{"formula": "amorphous oxide of Ga and Zn in the atomic ratio 5:1", "case": "Ga atom (bonded to 4 O at 1.82 to 1.88 Å) (the lower in coupling of 2 such), defect-free, quenched sample 3", "xc": "r2SCAN", "remark": "such values missed their lab check; a learned potential made the glass", "quadrupole interaction constant C_Q of the ⁷¹Ga nucleus [MHz]": -20.5, "quadrupole asymmetry parameter η": 0.52}
{"formula": "amorphous In-Ga oxide (In:Ga = 1:5)", "case": "Ga atom (bonded to 4 O at 1.84 to 1.87 Å), defect-free, quenched sample 6", "xc": "r2SCAN", "remark": "such values missed their lab check; a learned potential made the glass", "quadrupole interaction constant C_Q of the ⁷¹Ga nucleus [MHz]": -17.1, "quadrupole asymmetry parameter η": 0.82}
{"formula": "amorphous oxide of Ga and Zn in the atomic ratio 2:1", "case": "Ga atom (bonded to 4 O; 3.07 Å from the defect) at interstitial H (charge -1; as a hydroxyl; nearest metals Ga at 2.4 Å, Ga at 2.4 Å, Ga at 2.7 Å, Zn at 2.8 Å and Ga at 3.1 Å)", "xc": "LAK on r2SCAN geometries", "remark": "such values missed their lab check; a learned potential made the glass; metals trap two of the electrons; includes a lasting rearrangement of the glass", "quadrupole interaction constant C_Q of the ⁷¹Ga nucleus [MHz]": -7.2}
{"formula": "amorphous Ga2O3 (a-Ga2O3)", "case": "Ga atom (bonded to 6 O; 3.18 Å from the defect) at an O vacancy holding one H (charge -1; as H on metal; the missing O was bonded to 3 Ga; nearest metals Ga at 1.7 Å, Ga at 1.7 Å, Ga at 2.0 Å, Ga at 3.3 Å and Ga at 3.3 Å)", "xc": "r2SCAN", "remark": "such values missed their lab check; a learned potential made the glass; metals trap two of the electrons", "quadrupole interaction constant C_Q of the ⁷¹Ga nucleus [MHz]": 15.5, "quadrupole asymmetry parameter η": 0.88}
{"formula": "amorphous In-Ga-Zn oxide (In:Ga:Zn = 2:3:1)", "case": "Ga atom (bonded to 4 O at 1.80 to 1.90 Å), defect-free, quenched sample 6", "xc": "HSE06 on r2SCAN geometries", "remark": "such values missed their lab check; a learned potential made the glass", "quadrupole interaction constant C_Q of the ⁷¹Ga nucleus [MHz]": 28.5}
{"formula": "amorphous In-Ga oxide (In:Ga = 1:2)", "case": "Ga atom (bonded to 4 O; to 5 O without the defect; 3.92 Å from the defect) at an O vacancy (charge 0; the missing O was bonded to 2 In and 1 Ga; nearest metals Ga at 1.4 Å, In at 2.1 Å, In at 2.5 Å, Ga at 2.9 Å and Ga at 3.3 Å)", "xc": "HSE06 on r2SCAN geometries", "remark": "such values missed their lab check; a learned potential made the glass; the sign means little, as η is near 1", "quadrupole interaction constant C_Q of the ⁷¹Ga nucleus [MHz]": -23.8}
{"formula": "amorphous In-Ga-Zn-O (In:Ga:Zn = 1:4:1)", "case": "Ga atom (bonded to 4 O at 1.79 to 1.87 Å), defect-free, quenched sample 4", "xc": "r2SCAN", "remark": "such values missed their lab check; a learned potential made the glass", "quadrupole interaction constant C_Q of the ⁷¹Ga nucleus [MHz]": -17.9, "quadrupole asymmetry parameter η": 0.56}
{"formula": "amorphous In-Ga-Zn oxide (In:Ga:Zn = 1:3:2)", "case": "Ga atom (bonded to 4 O; 3.87 Å from the defect) at interstitial H (charge +1; as a hydroxyl; nearest metals Zn at 2.3 Å, Ga at 2.3 Å, Zn at 2.8 Å, Ga at 2.9 Å and Ga at 3.0 Å)", "xc": "r2SCAN", "remark": "such values missed their lab check; a learned potential made the glass; includes a lasting rearrangement of the glass", "quadrupole interaction constant C_Q of the ⁷¹Ga nucleus [MHz]": -18.7, "quadrupole asymmetry parameter η": 0.33}
{"formula": "amorphous oxide of Ga and Zn in the atomic ratio 1:1", "case": "Ga atom (bonded to 4 O; 2.45 Å from the defect) at interstitial H (charge +1; as a hydroxyl; nearest metals Ga at 2.4 Å, Zn at 2.5 Å, Ga at 2.6 Å, Zn at 3.1 Å and Zn at 3.1 Å)", "xc": "HSE06 on r2SCAN geometries", "remark": "such values missed their lab check; a learned potential made the glass; includes a lasting rearrangement of the glass", "quadrupole interaction constant C_Q of the ⁷¹Ga nucleus [MHz]": 14.7}
{"formula": "amorphous In-Ga-Zn oxide (In:Ga:Zn = 1:2:1)", "case": "Ga atom (bonded to 4 O; 2.88 Å from the defect) at interstitial H (charge -1; as a hydroxyl; nearest metals Ga at 2.2 Å, Zn at 2.4 Å, Zn at 2.5 Å, Ga at 2.5 Å and Zn at 2.6 Å)", "xc": "HSE06 on r2SCAN geometries", "remark": "such values missed their lab check; a learned potential made the glass; metals trap two of the electrons, and in HSE06 such forms are almost never as stable as charge +1; includes a lasting rearrangement of the glass", "quadrupole interaction constant C_Q of the ⁷¹Ga nucleus [MHz]": 21.3}
{"formula": "amorphous In-Ga-Zn oxide (In:Ga:Zn = 3:2:1)", "case": "Ga atom (bonded to 4 O; 2.84 Å from the defect) at an O vacancy holding two H (charge 0; as two H on metals; the missing O was bonded to 1 In, 1 Ga and 1 Zn; nearest metals Ga at 1.8 Å, Zn at 1.9 Å, In at 2.2 Å, Ga at 3.2 Å and Ga at 3.5 Å)", "xc": "r2SCAN", "remark": "such values missed their lab check; a learned potential made the glass", "quadrupole interaction constant C_Q of the ⁷¹Ga nucleus [MHz]": 20.4, "quadrupole asymmetry parameter η": 0.86}
{"formula": "amorphous oxide of In and Ga in the atomic ratio 2:1", "case": "Ga atom (bonded to 5 O; 3.66 Å from the defect) at an O vacancy (charge 0; the missing O was bonded to 2 In and 1 Ga; nearest metals Ga at 1.6 Å, In at 1.9 Å, In at 2.6 Å, Ga at 3.1 Å and In at 3.6 Å)", "xc": "HSE06 on r2SCAN geometries", "remark": "such values missed their lab check; a learned potential made the glass", "quadrupole interaction constant C_Q of the ⁷¹Ga nucleus [MHz]": -8.6}
{"formula": "amorphous In-Ga-Zn oxide (In:Ga:Zn = 1:3:6)", "case": "Ga atom (bonded to 4 O at 1.82 to 1.90 Å), defect-free, quenched sample 8", "xc": "HSE06 on r2SCAN geometries", "remark": "such values missed their lab check; a learned potential made the glass", "quadrupole interaction constant C_Q of the ⁷¹Ga nucleus [MHz]": 11.1}
{"formula": "InGaZnO4 (amorphous, low density, 5.24 g/cm³)", "case": "Ga atom (bonded to 4 O; 2.53 Å from the defect) at an O vacancy with one H 2.1 Å away (charge -1; as H on metal; the missing O was bonded to 2 Ga and 1 Zn; the metals nearest to the vacant site are Ga at 1.4 Å, Ga at 1.4 Å, Zn at 1.9 Å, Ga at 3.8 Å and In at 3.8 Å)", "xc": "LAK on r2SCAN geometries", "remark": "such values missed their lab check; a learned potential made the glass; metals trap two of the electrons, and in HSE06 such forms are almost never as stable as charge +1", "quadrupole interaction constant C_Q of the ⁷¹Ga nucleus [MHz]": -15.6}
{"formula": "amorphous In-Ga oxide (In:Ga = 3:1)", "case": "Ga atom (neighbours O at 1.80, 1.84, 1.84 and 1.94 Å; nearest metal Ga at 3.29 Å; 2.43 Å from the defect) at interstitial H (charge +1; as a hydroxyl; nearest metals Ga at 2.4 Å, In at 2.6 Å, In at 2.7 Å, In at 3.4 Å and In at 3.6 Å)", "xc": "r2SCAN", "remark": "such values missed their lab check; a learned potential made the glass", "quadrupole interaction constant C_Q of the ⁷¹Ga nucleus [MHz]": 22.7, "quadrupole asymmetry parameter η": 0.86}
{"formula": "amorphous oxide of In and Ga in the atomic ratio 1:1", "case": "Ga atom (neighbours O at 1.84, 1.88 and 1.92 Å; H at 1.55 Å; nearest metal In at 3.02 Å; 1.55 Å from the defect) at interstitial H (charge -1; as H on metal; nearest metals Ga at 1.5 Å, In at 2.3 Å, Ga at 3.2 Å, In at 3.3 Å and Ga at 3.3 Å)", "xc": "r2SCAN", "remark": "such values missed their lab check; a learned potential made the glass; usually not the lowest form at this charge", "quadrupole interaction constant C_Q of the ⁷¹Ga nucleus [MHz]": -29.4, "quadrupole asymmetry parameter η": 0.58}